formula	space group	case	functional	result
Chevrel-phase BiMo6Se8	-	-	vdW-DF3-opt2	density of states within about 0.4 eV of the Fermi level 0.412 states/eV per atom
tetragonal RhWV2	P4/mmm, No. 123	(110) face, 6.4-Å-thick slab	HSE06	calculated band gap 0.0 eV
orthorhombic Ga5In3P5As3	Pmm2, No. 25	neutral In-site vacancy (VIn) (next to 2 As and 2 P), periodic cell with 32 atoms	r2SCAN+D3(BJ)	calculated widest gap near the Fermi level 0.236 eV; calculated gap between filled and empty levels 0.000 eV
triclinic Pt4NiCo3Se16	P1, No. 1	-	PBEsol	density of states within about 0.4 eV of the Fermi level 0.378 states/eV per atom